Computed values

DFT-HSE06 run on rutile tin(IV) oxide, vacancy on the tin sublattice adjacent to a hydrogen interstitial defect, charge -2, spin 1/2, about C1 symmetry, nucleus: Sn with 6 O at 2.02 to 2.07 Å, 2.07 Å from the atom with the most spin (remark: the isotropic part lacks core polarization) finished: isotropic ¹¹⁹Sn hyperfine coupling a = 233 MHz, axial ¹¹⁹Sn hyperfine coupling b (A∥ = a + 2b) = 5.48 MHz